Calculated properties

Q: What does r2SCAN give for K3Er2RhS6 (space group C2/m)?
A: The formation energy per atom is -1.70 eV atom⁻¹.

Q: What does r2SCAN give for Ga₉Ta₆Ti₂₄CsC₁₈O₆ (space group P-62m)?
A: The formation energy per atom is -1.21 eV atom⁻¹.

Task: estimate the r2SCAN result for DyRuBeSi (space group P21/m).
Answer: formation energy per atom -0.58 eV atom⁻¹

Task: estimate the r2SCAN result for ZrCa₁₁C₂₄ (space group P-1).
Answer: formation energy per atom -0.13 eV atom⁻¹

Task: estimate the r2SCAN result for Ni₂Ag₃O₆ (space group P6₃/mcm).
Answer: formation energy per atom -0.49 eV atom⁻¹

Task: estimate the r2SCAN result for GdZr6MoO16 (space group I422).
Answer: formation energy per atom -3.47 eV atom⁻¹

Task: estimate the r2SCAN+rVV10 result for Sn₂Mg₆NaK₂RbO₁₂ (space group C2/m).
Answer: formation energy per atom -2.41 eV atom⁻¹

Q: What does r2SCAN+U+rVV10 give for Cr₁₈Si₅O₃₃(CH₃)₅(BO₃) (space group R3)?
A: The formation energy per atom is -1.90 eV atom⁻¹.